V_Pt (q = 0) (6-fold site) in manganese platinum oxide (MnPt3O6) (Cmmm) (30-atom supercell) was studied in HSE06 hybrid DFT (remark: not the ground state), where its calculated highest occupied to lowest unoccupied eigenvalue gap equals 0.000 eV and its total spin moment m_s of the cell equals 11 Bohr magnetons.
Co substituting for V in VSe (Cmcm) (1 in 16) was studied in HSE06 hybrid DFT, where its calculated highest occupied to lowest unoccupied eigenvalue gap equals 1.851 eV, its total spin moment m_s of the cell equals 0.000 Bohr magnetons and its maximum local spin moment equals 2.622 Bohr magnetons.
V_S (q = 0) (site 1 of 4) in GeSb2S4 (R3m) (28-atom supercell) was studied in rev-vdW-DF2 (remark: doubtful: the cell, or its vacuum, may be too small for this result), where its calculated highest occupied to lowest unoccupied eigenvalue gap equals 0.057 eV.
Within vdW-DF2, Pt_Ir in rubidium iridium oxide (Rb3IrO4) (I4/mmm) (substituted fraction x = 1/4) is found to have a calculated highest occupied to lowest unoccupied eigenvalue gap of 0.000 eV.
As substituting for Te in Ag2CdGeSe2Te2 (Fmm2) (1 in 8) was studied in HSE06 hybrid DFT, where its calculated highest occupied to lowest unoccupied eigenvalue gap equals 0.000 eV.
ordered HfSe1.4Te0.6 (Cm) was studied in r2SCAN+rVV10, where its calculated highest occupied to lowest unoccupied eigenvalue gap equals 0.073 eV.
Sb_Ga (q = 0) (next to 4 P) in ordered GaP0.625Sb0.375 (R3) (32-atom supercell) was studied in DFT-LDA, where its calculated highest occupied to lowest unoccupied eigenvalue gap equals 0.000 eV.
Within HSE06 hybrid DFT, Pb_S (q = 0) (site 3 of 3) in Pb7S3SeTe3 (Cm) (42-atom supercell) (remark: doubtful: the moment doesn't fit the electron count, so bands are partly filled on this k-mesh) is found to have a calculated highest occupied to lowest unoccupied eigenvalue gap of 0.000 eV, a total spin moment m_s of the cell of 1.5 Bohr magnetons and a maximum local spin moment of 0.368 Bohr magnetons.